Simulation summary

According to PBEsol, CaSF6 [C2/m] has a formation energy from the elements of -2.4 eV/atom. According to WC, La3Cu [Imm2] (remark: doubtful: it includes the strain energy of another functional's geometry) has an energy relative to the Cmcm phase of 57.95 meV/atom. At the r2SCAN level, PdAu4 [Immm] shows a mean atomic volume of 17 Å³ per atom. At the HSE06 level, Hf3Pd2In3 [P-62m] shows a formation energy from the elements of -0.6 eV/atom. According to rev-vdW-DF2, NbMo3Se6Te2 [P3m1] (-1.6% biaxial strain in the (0001) plane) has a computed band-gap energy of 0.0 eV. At the PBEsol level, Na2CAs2 [I4/mmm] (remark: without LO-TO splitting) shows a highest optical phonon frequency at Γ of 1039 cm-1. According to vdW-DF3-opt2, Ti4SnS7Se3 [P3m1] has a DOS within ~0.4 eV of E_F of 0.307 states/eV per atom. At the PBEsol level, Nb4Ga2BC [P312] shows a computed band-gap energy of 0.0 eV. According to PBEsol+DMFT, SrCaPd2CuGe3 [P1] has a largest long-lived d-shell local moment in the paramagnetic state of 0.019 μB, a largest unscreened (instantaneous) d-shell local moment of 0.699 μB and a quasiparticle mass enhancement of 1.007. At the HSE06 level, K2CdGe [Cmcm] (at 1 GPa) shows a distance from potassium to the furthest atom in its first coordination sphere of 4.355 Å and a volumetric change of -5.272 %. According to SCAN, Ni2CuSn [Amm2] has a DOS within ~0.2 eV of E_F of 0.605 states/eV per atom. At the HSE06 level, CoCuO4 [I41md] (at 4 GPa) shows a mean atomic volume of 9 Å³ per atom. According to PBEsol, SrAg2AuGa4 [I4/mmm] (+3.6% uniaxial strain along [001]) has a DOS within ~0.4 eV of E_F of 0.375 states/eV per atom and a uniaxial tensile stress (negative in compression) of 1.413 GPa. According to HSE12, LaAlO3 [Imma] has a computed E_g^dir of 5.724 eV. In experiments on LaAlO3 (perovskite, R-3c), the band gap is 5.6 eV. According to r2SCAN, NaBi2S3F [P21/m] has an E_onset (α = 10 μm⁻¹) of 2.608 eV, an optical reflectivity at a wavelength of 589 nm of 29.90 %, a refractive index at 589 nm of 3.413, an optical extinction coefficient at a wavelength of 589 nm of 0.010, a refractive index at 193 nm of 1.078 and an optical extinction coefficient at a wavelength of 193 nm of 1.839. At the PBEsol level, Pd8Sn3 [C2/m] (+4.5% uniaxial strain along [100], other dimensions held) shows a strain energy of 20.77 meV/atom and a uniaxial tensile stress (negative in compression) of 8.562 GPa. According to TASK, Pd12AuSn3 [P4/mmm] has a DOS within ~0.4 eV of E_F of 0.637 states/eV per atom. At the rSCAN level, Rb4BeAsP [R3m] shows a directionally averaged hole effective mass (harmonic mean) of 1.926 mₑ. According to LDA, MgPdAu6 [I4/mmm] (remark: doubtful: it includes the strain energy of another functional's geometry) has a formation energy from the elements of -0.2 eV/atom. According to BEEF-vdW, BaAu [Pm-3m] has a bulk modulus K of 30 GPa. According to r2SCAN, Mn3IrCu2Al3 [P-62m] (at 12 GPa) has a mean atomic volume of 13 Å³ per atom. According to PBEsol, ordered Fe3Sn0.5Si0.5 [P4/mmm] (no spin) (remark: doubtful) has a lattice parameter c of 6.752 Å. According to r2SCAN, NbCo6Ag5 [Cmmm] has a net magnetic moment μ of 0.9 μB/atom. At the r2SCAN+SOC level, In3Ag2Co2Sb3 [P3m1] (at 8 GPa) shows a DOS within ~0.2 eV of E_F of 0.437 states/eV per atom.